| compound | system | theory | remark | result |
|---|---|---|---|---|
| amorphous Si3N4 with 4.3 NH2 and 4.3 NH per nm² | reaction N-H* + MoO2Cl2 → N-MoO2Cl* + HCl at a full inhibitor layer of benzenethiol (bound by PhSH + NH2* → C6H5S* + NH3; 3.4 per nm²), less one molecule per cell,, 1.16 nm² cell | HSE06-D3(BJ)//r²SCAN+rVV10 | not checked against measurements; its edge-sharing tetrahedra may be unusually reactive; one patch of a glass that a learned potential made; the slab has a lower form | transition-state level, with the zero of energy at the separated reactants 0.12 eV; activation barrier from the adsorbed state 1.36 eV |
| bare Pt(111) slab | reaction RuCp2 → C10H9Ru* + H* (by C-H scission; RuCp2 = bis(cyclopentadienyl)ruthenium), 1.07 nm² cell | rev-vdW-DF2//r²SCAN+rVV10 | r2SCAN+rVV10 missed its lab check on barriers; a higher saddle may lie on the way; its electronic state is in doubt | transition-state level, with the zero of energy at the separated reactants -0.90 eV |
| a-Si:H with C_H = 10 at.% (simulation cell: H12Si108) | reaction Si-H + H2O → Si-OH + H2 of one molecule with one Si-H bond, at one 1.5 Å bond picked for a low transition state, with the attacked Si bonded to H at 1.50, Si at 2.30, Si at 2.32 and Si at 2.32 Å, and the leaving H to 1 Si | r²SCAN+rVV10 | barely checked against measurements; a learned potential made the glass; some cells of the glass have a lower form; probably about 0.2 eV too low, to judge by coupled cluster on molecules | energy of the activated complex relative to the free gas and the bare glass 1.11 eV |
| amorphous SiO2 with 4.1 OH per nm² | reaction [C2H3O2]* + Ru(EtCp)(NC4H4) → EtCp* + [C2H3O2]Ru(NC4H4) (Ru(EtCp)(NC4H4) = (ethylcyclopentadienyl)(pyrrolyl)ruthenium) at a full inhibitor layer of acetic acid (bound by AcOH + OH* → C2H3O2* + H2O; 3.4 per nm²), 1.45 nm² cell | ωB97M-V//r²SCAN+rVV10 | not checked against measurements; a higher saddle may lie on the way; from a constrained structure, not a true saddle; one patch of a glass that a learned potential made; the slab has a lower form | transition-state level, with the zero of energy at the separated reactants 2.04 eV; activation barrier from the adsorbed state 2.89 eV |
| bare TiN(100) surface | reaction MoCl5 → MoCl5* (between the inhibitors) at a full inhibitor layer of 1-hexyne (bound by BuCCH → C6H9* + ½ H2; 5.6 per nm²), 1.78 nm² cell | rev-vdW-DF2//r²SCAN+rVV10 | not checked against measurements; the inhibitors move aside, over an unknown barrier; the top may be a constrained point on the way into the layer | transition-state level, with the zero of energy at the separated reactants 0.23 eV |
| hydroxylated m-ZrO2(-111) slab carrying 4.5 bridging OH per nm² | reaction Ru(tmm)(CO)3 → Ru(tmm)(CO)2* + CO (Ru(tmm)(CO)3 = tricarbonyl(trimethylenemethane)ruthenium) at a full inhibitor layer of butanethiol (bound by BuSH + OH* → C4H9S* + H2O; 3.0 per nm²), 1.33 nm² cell | r²SCAN+rVV10 | not checked against measurements; an unconfirmed saddle | transition-state level, with the zero of energy at the separated reactants 1.08 eV; activation barrier from the adsorbed state 1.91 eV; ΔE_TS, inhibited minus uninhibited surface, each at its best site 0.38 eV |
| bare Ru(0001) slab | reaction RuCp2 → C10H9Ru* + H* (by C-H scission; RuCp2 = bis(cyclopentadienyl)ruthenium) at a full inhibitor layer of butylphosphonic acid (bound by BuPO3H2 → PC4H10O3* + ½ H2; 5.7 per nm²), less one molecule per cell,, 1.57 nm² cell | r²SCAN+rVV10 | not checked against measurements; an unconfirmed saddle; the reference layer relaxed to a lower form; the top may be a constrained point on the way into the layer | transition-state level, with the zero of energy at the separated reactants 1.48 eV; activation barrier from the adsorbed state 2.01 eV; ΔE_TS, inhibited minus uninhibited surface, each at its best site 3.56 eV |
| HfSiO4 (amorphous) | reaction Hf-O + H2 → Hf-H + H-O of one molecule with one Hf-O bond, mean over 3 typical bonds | r²SCAN on r²SCAN+rVV10 geometries | barely checked against measurements; a learned potential made the glass; probably about 0.2 eV too low, to judge by coupled cluster on molecules; the search is unsure in glasses with a metal; at some sites the attacked bond doesn't fully break | energy of the activated complex relative to the free gas and the bare glass 1.99 eV |